YHfCoAs2 [P63mc, hexagonal] / HSE06 / calculated energy gap: 0.27 eV
Ba4SiP4 [P42/nmc, tetragonal] / HSE06 / calculated energy gap: 1.00 eV
Y6C2NTe3 [C2/m] / r²SCAN / calculated energy gap: 0.00 eV
Bi2MgO4 [P42/mbc] / HSE06 / calculated energy gap: 3.40 eV
La3Al9Ge2 [Immm, orthorhombic] / r²SCAN / calculated energy gap: 0.00 eV
K3LaP2S8 [P21/c, monoclinic] / HSE06 / calculated energy gap: 3.46 eV
CrVO4-type indium orthophosphate / GW (G0W0@r²SCAN) / calculated energy gap: 5.64 eV; vs measured: band gap 4.5 eV (orthorhombic)
Ba2TeCl2 [P-3m1, trigonal] / HSE06 / calculated energy gap: 3.73 eV
Y2NiGa3 [P3m1, trigonal] / r²SCAN / calculated energy gap: 0.00 eV
RbEuSb [P4/nmm, tetragonal] / HSE06 / calculated energy gap: 1.60 eV
La4AsSe3 [I4/mmm, tetragonal] / r²SCAN+rVV10 / calculated energy gap: 0.00 eV
NbPd6Cu5 [Cmmm, orthorhombic] / r²SCAN / calculated energy gap: 0.00 eV
Ni12CuB5 [Immm, orthorhombic] / r²SCAN / calculated energy gap: 0.00 eV
Sr2PbSnO6 [P21/c, monoclinic] / r²SCAN / calculated energy gap: 1.59 eV
Ba2CuPtO6 [P-3m1] / HSE06 / calculated energy gap: 0.42 eV
Cu3O2(BO3) [P21/c, monoclinic] / HSE06 / calculated energy gap: 1.23 eV
LiLaO2 [P21/c, monoclinic] / GW (G0W0@r²SCAN) / calculated energy gap: 5.72 eV
C5H3AgN6 [P21/c, monoclinic] / HSE06 / calculated energy gap: 2.56 eV
BaPdPb2Sn [I4mm, tetragonal] / HSE06 / calculated energy gap: 0.00 eV
chalcopyrite silver gallium ditelluride / GW (G0W0@r²SCAN) / calculated energy gap: 1.41 eV; vs measured: band gap 1.32 eV (chalcopyrite, 298 K, direct)
Tl2SeOF4 [Cmcm, orthorhombic] / r²SCAN+rVV10 / calculated energy gap: 3.77 eV
Zr4PtCu [Cmmm, orthorhombic] / r²SCAN / calculated energy gap: 0.00 eV
Hf2Rh [I4/mmm, tetragonal] / r²SCAN / calculated energy gap: 0.00 eV; vs measured: Hf2Rh (Ti2Ni type, Fd-3m): band gap 0 eV (a metal, no gap)
AgWCl6 [P-1] / HSE06 / calculated energy gap: 0.71 eV